Calculated properties

r2SCAN+U predicts that Cu2PdF6 (space group C2/c) has a formation energy of -1.61 eV per atom. DFT-r2SCAN predicts that ReNbCe2N6 (space group P21/c, no. 14) has a mean interband ε2 from 800 to 2500 nm of 18.